Simulation summary

Cd1 O1 Zr3 (Cmcm) was studied in TM, where its density of states within about 0.2 eV of the Fermi energy equals 0.637 states/eV per atom. O1 Sc3 (P6₃/mcm) was studied in LDA, where its density of states within about 0.2 eV of the Fermi energy equals 1.029 states/eV per atom. As2 B5 N1 Sb2 (R3m) was studied in PBEsol, where its density of states within about 0.2 eV of the Fermi energy equals 0.060 states/eV per atom. Within r2SCAN+SOC, A15 Ti3Ir (Pm-3n) (-1% uniaxial strain along [001]) is found to have a density of states within about 0.2 eV of the Fermi energy of 1.240 states/eV per atom, a total energy per atom referenced to zero strain of 0.094 meV atom⁻¹ and a uniaxial stress σ (positive in tension) of -0.272 GPa. Within AM05, Ba1 Se3 Ti1 (P4mm) is found to have a density of states within about 0.2 eV of the Fermi energy of 0.245 states/eV per atom. Au1 Ga1 Se1 Te1 (P4mm) (in the unit cell of AuInTeSe) was studied in TPSS, where its density of states within about 0.2 eV of the Fermi energy equals 0.468 states/eV per atom. Within PBEsol, Hf3TiP4 (P3m1) is found to have a density of states within about 0.2 eV of the Fermi energy of 0.276 states/eV per atom and an energy relative to the P6̄m2 phase of -0.53 meV atom⁻¹. Within vdW-DF-cx, ordered Sr₂.₅Ca₀.₅Hg₂ (P4/mmm) is found to have a density of states within about 0.2 eV of the Fermi energy of 0.657 states/eV per atom. Nb2VCr (P4/mmm) was studied in vdW-DF3-opt1, where its density of states within about 0.2 eV of the Fermi energy equals 1.373 states/eV per atom and its mean Fermi speed equals 4.053 10⁵ m/s. ScPt6Cd (P4/mmm) (on the lattice of ScPt6Zn) was studied in SCAN+rVV10, where its density of states within about 0.2 eV of the Fermi energy equals 0.649 states/eV per atom. L12 TiAl₃ (uniaxial ε_[110] = -3%, ε_⊥ = 0) was studied in r2SCAN, where its density of states within about 0.2 eV of the Fermi energy equals 0.537 states/eV per atom, its mean Fermi speed equals 5.409 10⁵ m/s, its total energy per atom referenced to zero strain equals 11.24 meV atom⁻¹ and its uniaxial stress σ (positive in tension) equals -8.027 GPa. CuZnGa2 (Cmcm) was studied in HSE06, where its density of states within about 0.2 eV of the Fermi energy equals 0.251 states/eV per atom. Cu1 La1 O1 P1 (R3̄m) was studied in PBEsol, where its density of states within about 0.2 eV of the Fermi energy equals 0.472 states/eV per atom. Ag1 Ga6 Sn1 (P4/mmm) was studied in r2SCAN, where its density of states within about 0.2 eV of the Fermi energy equals 0.372 states/eV per atom. Within PBEsol, Ta2WMo6 (C2/m) (+2% uniaxial strain along [001], other dimensions held) is found to have a density of states within about 0.2 eV of the Fermi energy of 0.499 states/eV per atom, a total energy per atom referenced to zero strain of 8.325 meV atom⁻¹ and a uniaxial stress σ (positive in tension) of 8.216 GPa. Within PBEsol+SOC, Ce1 Sn1 (Pm3̄m) is found to have a density of states within about 0.2 eV of the Fermi energy of 3.883 states/eV per atom, a maximum site-projected spin moment of 0.876 μ_B, a magnitude of the largest atomic orbital magnetic moment of 0.521 μ_B and an energy relative to the I41/amd phase of 72.18 meV atom⁻¹. Bi1 Te1 (Fm3̄m) was studied in PBEsol (remark: doubtful), where its density of states within about 0.2 eV of the Fermi energy equals 0.790 states/eV per atom. Within PBEsol, Ag1 O6 Sr2 W1 (C2/m) (+2.4% uniaxial strain parallel to [001]) is found to have a density of states within about 0.2 eV of the Fermi energy of 0.306 states/eV per atom, a total energy per atom referenced to zero strain of 2.686 meV atom⁻¹ and a uniaxial stress σ (positive in tension) of 2.748 GPa. Within r2SCAN, Co1 Cu8 (I4/mmm) is found to have a density of states within about 0.2 eV of the Fermi energy of 0.322 states/eV per atom, a degree of spin polarisation around E_F of -9.82 % and a maximum site-projected spin moment of 1.836 μ_B. Within HSE06, Ti6C (P-31m) is found to have a density of states within about 0.2 eV of the Fermi energy of 0.305 states/eV per atom, a modulus of rigidity (Hill average) of 95.20 GPa, a polycrystalline Young's modulus (Hill) of 233.9 GPa, a c11 of 272.6 GPa, a c12 of 82.81 GPa and a c13 of 70.33 GPa. Ba2 O6 Ta1 Ti1 (Fm3̄m) (at a pressure of 4.5 GPa) was studied in HSE06, where its density of states within about 0.2 eV of the Fermi energy equals 0.162 states/eV per atom. C1 Fe2 Mn1 Sc1 (P4/mmm) was studied in OFR2, where its density of states within about 0.2 eV of the Fermi energy equals 0.750 states/eV per atom, its degree of spin polarisation around E_F equals -76.41 % and its maximum site-projected spin moment equals 1.851 μ_B. B2 Ti1 W1 (Amm2) was studied in v2-sregTM, where its density of states within about 0.2 eV of the Fermi energy equals 0.209 states/eV per atom. Within HSE06, blue gold (AuIn₂) (+3% (110) biaxial strain, out-of-plane dimension fixed) is found to have a density of states within about 0.2 eV of the Fermi energy of 0.321 states/eV per atom, a mean Fermi speed of 13.45 10⁵ m/s and a mean in-plane stress (negative in compression) of 2.830 GPa. Within PBEsol, Cr1 Pt5 (P4/mmm) is found to have a density of states within about 0.2 eV of the Fermi energy of 1.239 states/eV per atom, a degree of spin polarisation around E_F of 4.47 %, a modulus of rigidity (Hill average) of 99.80 GPa, a polycrystalline Young's modulus (Hill) of 268.3 GPa, a c11 of 506.4 GPa and a c12 of 151.6 GPa. Within PBEsol, Au2 Nb3 (I4/mmm) (-3% uniaxial strain parallel to [001]) is found to have a density of states within about 0.2 eV of the Fermi energy of 0.636 states/eV per atom, a total energy per atom referenced to zero strain of 10.79 meV atom⁻¹ and a uniaxial stress σ (positive in tension) of -6.868 GPa. Within HSE03, U2 W1 (I4/mmm) is found to have a density of states within about 0.2 eV of the Fermi energy of 1.641 states/eV per atom and a mean Fermi speed of 2.901 10⁵ m/s. Within LDA (VWN), Cr3 Ge1 (Fm3̄m) is found to have a density of states within about 0.2 eV of the Fermi energy of 1.102 states/eV per atom, a mean Fermi speed of 2.625 10⁵ m/s and a maximum site-projected spin moment of 0.000 μ_B. Ag1 Au1 Pd2 Sn4 (P3̄m1) (uniaxial ε_[0001] = +1.5%, ε_⊥ = 0) was studied in PBEsol, where its density of states within about 0.2 eV of the Fermi energy equals 0.367 states/eV per atom and its uniaxial stress σ (positive in tension) equals 2.088 GPa. Al1 Nd2 Ru2 (Immm) (at a pressure of 5 GPa) was studied in PBEsol, where its density of states within about 0.2 eV of the Fermi energy equals 2.901 states/eV per atom, its degree of spin polarisation around E_F equals 80.65 % and its maximum site-projected spin moment equals 2.952 μ_B. Within LDA, Ge1 W7 (I4/mmm) is found to have a density of states within about 0.2 eV of the Fermi energy of 0.536 states/eV per atom. Within LDA, Nb1 Rh8 (I4/mmm) is found to have a density of states within about 0.2 eV of the Fermi energy of 1.155 states/eV per atom.